PBEsol predicts that zirconium carbosulfide MAX phase has a density of states within about 0.2 eV of the Fermi level of 0.194 states/eV per atom. PBE gives TiScCN(11-20) in R3m (4.7 Å thick film) (remark: doubtful) a density of states within about 0.2 eV of the Fermi level of 0.332 states/eV per atom. PBE predicts that the (11-20) surface of MgSnN2 in P-6m2 (5.6 Å film) (remark: doubtful) has a density of states within about 0.2 eV of the Fermi level of 0.118 states/eV per atom. r²SCAN+D3(BJ) gives ordered In0.75Ga0.25Bi in I-42m a density of states within about 0.2 eV of the Fermi level of 0.237 states/eV per atom. r2SCAN predicts that a nanosheet of VMoS3Te in Pm (2-layer) has a density of states within about 0.2 eV of the Fermi level of 0.364 states/eV per atom, a spin polarisation near the Fermi level of -52.25 % and a largest spin moment on one atom of 0.899 μB. PBEsol gives a (100) thin film of Ag3Pd (roughly 10 angstroms thick) a density of states within about 0.2 eV of the Fermi level of 0.293 states/eV per atom. LDA gives L12 Pt3Mn(111) in Pm-3m (20.1 Å thick film) a density of states within about 0.2 eV of the Fermi level of 0.964 states/eV per atom, a spin polarisation near the Fermi level of 21.74 % and a largest spin moment on one atom of 3.771 μB. rev-vdW-DF2 predicts that MnP-type platinum silicide(001) (14.8 Å thick film) has a density of states within about 0.2 eV of the Fermi level of 0.345 states/eV per atom. PW91 gives ordered Zr0.5Ti0.5Si in Pmc2_1 a density of states within about 0.2 eV of the Fermi level of 0.293 states/eV per atom. r2SCAN predicts that the (111) surface of PdSe2 in Pa-3 (3.7 Å film) has a density of states within about 0.2 eV of the Fermi level of 0.528 states/eV per atom. LDA gives a nanosheet of ordered GaSb0.5As0.5 in P4mm (2-layer) (remark: doubtful) a density of states within about 0.2 eV of the Fermi level of 0.186 states/eV per atom. PBE predicts that a (111) film of ScPt3 (about 9 Å thick, with Zn for the outermost Sc) has a density of states within about 0.2 eV of the Fermi level of 0.880 states/eV per atom. PBEsol gives a (001) film of MnSe (about 8 Å thick, with Zn for the outermost Mn) a density of states within about 0.2 eV of the Fermi level of 0.372 states/eV per atom, a spin polarisation near the Fermi level of 35.23 % and a largest spin moment on one atom of 3.993 μB. r2SCAN gives NbHf3N4(100) in C2/m (10.4 Å thick film) a density of states within about 0.2 eV of the Fermi level of 0.480 states/eV per atom. PBEsol gives tetragonal rutile vanadium dioxide(001) (4.2 Å thick film) a density of states within about 0.2 eV of the Fermi level of 0.363 states/eV per atom, a spin polarisation near the Fermi level of 97.68 % and a largest spin moment on one atom of 0.577 μB. PBE predicts that NiFe4(100) in C2/m (5.7 Å thick film) has a density of states within about 0.2 eV of the Fermi level of 1.017 states/eV per atom, a spin polarisation near the Fermi level of -67.49 % and a largest spin moment on one atom of 2.972 μB.